First-principles data

Task: estimate the GGA-PBEsol result for alpha-molybdenum disilicide (I4/mmm, no. 139).
Answer: density of states within about 0.2 eV of the Fermi level 0.085 states/eV per atom

Task: estimate the GGA-PBE result for tetragonal LaBiCuS4 (I4mm, no. 107) (pressure: 15 GPa).
Answer: density of states within about 0.2 eV of the Fermi level 0.136 states/eV per atom

Q: What does LAK give for Zr3TiC4 (Pm-3m) (on the lattice of HfZr3C4) (remark: doubtful)?
A: The density of states within about 0.2 eV of the Fermi level is 0.105 states/eV per atom.

Q: What does r2SCAN meta-GGA give for ruthenium metal?
A: The density of states within about 0.2 eV of the Fermi level is 0.795 states/eV per atom and the mean Fermi velocity is 6.631 10⁵ m/s.

Q: What does GGA-PBEsol give for trigonal MoSiC2 (P3m1, no. 156)?
A: The density of states within about 0.2 eV of the Fermi level is 0.440 states/eV per atom.

Q: What does GGA-PBEsol give for tetragonal Ti2TaC2N (I4mm, no. 107)?
A: The density of states within about 0.2 eV of the Fermi level is 0.341 states/eV per atom.

Q: What does PBE+D3(BJ) give for SnCdTe2 (P-6m2)?
A: The density of states within about 0.2 eV of the Fermi level is 0.268 states/eV per atom.

Q: What does PBE+D3(BJ) give for orthorhombic LaCuZn (Imm2, no. 44)?
A: The density of states within about 0.2 eV of the Fermi level is 0.739 states/eV per atom, the shear modulus (Hill average) is 17.28 GPa, the Young's modulus (Hill average) is 47.69 GPa, the Poisson's ratio (Hill average) is 0.380, the longitudinal speed of sound in a polycrystal is 3.515 km/s and the transverse speed of sound in a polycrystal is 1.547 km/s.

Q: What does DFT-LDA give for alpha-AuO2F6 (pressure: 4 GPa)?
A: The density of states within about 0.2 eV of the Fermi level is 0.810 states/eV per atom.

Q: What does PW91 give for orthorhombic CoPd (Cmmm, no. 65)?
A: The density of states within about 0.2 eV of the Fermi level is 0.982 states/eV per atom, the spin polarisation near the Fermi level is -72.42 % and the largest spin moment on one atom is 1.924 μB.
Experimentally, CoPd (phase not stated) has an ordered moment of 1.97 μB (for Co, neutron diffraction).

Q: What does GGA-PBEsol give for TaNbC2 (P4/mmm)?
A: The density of states within about 0.2 eV of the Fermi level is 0.332 states/eV per atom and the mean Fermi velocity is 8.647 10⁵ m/s.

Q: What does DFT-LDA give for monoclinic Mo3Mn3IrPt (Pm, no. 6) (+1.5% isotropic strain within the (001) plane)?
A: The density of states within about 0.2 eV of the Fermi level is 1.165 states/eV per atom, the energy relative to the unstrained cell is 8.973 meV/atom and the mean in-plane stress, positive in tension is 7.291 GPa.

Q: What does rev-vdW-DF2 give for hexagonal MoVP2I2 (P-6m2, no. 187) (pressure: 1.5 GPa)?
A: The density of states within about 0.2 eV of the Fermi level is 0.943 states/eV per atom, the spin polarisation near the Fermi level is 51.31 % and the largest spin moment on one atom is 1.438 μB.

Q: What does GGA-PBEsol give for tetragonal ordered Ta0.5Nb0.5Al3 (P4/mmm, no. 123)?
A: The density of states within about 0.2 eV of the Fermi level is 0.133 states/eV per atom.

Task: estimate the DFT-LDA result for monoclinic ordered Zr0.25Ti0.75Si (Pm, no. 6).
Answer: density of states within about 0.2 eV of the Fermi level 0.325 states/eV per atom

Task: estimate the r2SCAN+rVV10 result for tetragonal cobalt monosulfide (P4/nmm, no. 129).
Answer: density of states within about 0.2 eV of the Fermi level 0.620 states/eV per atom, mean Fermi velocity 3.912 10⁵ m/s, spin polarisation near the Fermi level 42.36 % and largest spin moment on one atom 0.493 μB